## interstitial H in amorphous InGaZnO4
HISS results
remark: a learned potential made the glass; not checked against measurements
RMS deviation of the transition level E(+1/-1) from its site average (only the hydride considered at q = -1): 0.21 eV

## elementary step cyclo[CH2CH2CH2CH2CH2CH2CH2CH2]* → cyclo[CH2CH2CH2CH2CH2CH2CH2CH]* + H* on the Ir(111) surface
rev-vdW-DF2 results
remark: not checked against measurements
ΔE_r (each adsorbed species calculated separately): -0.05 eV